{"compound": "α-alumina", "system": "Mg_{Al}-La_{Al} complex, charge 0, spin 1/2, about C1 symmetry, nucleus: Al with 6 O at 1.79 to 2.00 Å, 1.97 Å from the atom with the most spin", "method": "r2SCAN on HSE06 geometries", "²⁷Al quadrupolar coupling constant [MHz]": 4.26, "atomic spin population (Voronoi partitioning) [electrons]": -0.007}